Computed values

PET-MAD-S 1.6 (machine-learned potential) run on NiO2 [I4/m], (110) surface, 20.0 Å film finished: surface energy = 0.75 J/m^2